Calculated properties

| Compound | Symmetry | System | Functional | Remark | Electron effective mass [m_e] |
|---|---|---|---|---|---|
| ordered Sn0.2Ge0.1Si0.7 | Cm, monoclinic | - | DFT (PBE) | - | 0.26 |
| LaBiAl2O6 | P4/mmm, tetragonal | - | DFT (PBE) | - | 0.42 |
| ordered Mg0.5Zn0.5O | P-3m1, trigonal | -2.4% uniaxial strain parallel to [11-20] | DFT (LDA) | - | 0.30 |
| YInN2 | C2/m, monoclinic | - | DFT (PBEsol) | - | 0.10 |
| K3TaO8 | I-42m, tetragonal | +1.5% (001) biaxial strain, out-of-plane dimension fixed | WC | - | 1.48 |
| ScPO4 | I-4, tetragonal | - | DFT (PBEsol) | doubtful | 5.44 |
| BaHfSi3O9 | P-6c2, hexagonal | - | BLYP | - | 0.62 |
| In2AlP2Sb | Imm2, orthorhombic | - | DFT (PBEsol) | doubtful: the gap is so narrow that the bands may be inverted | 0.06 |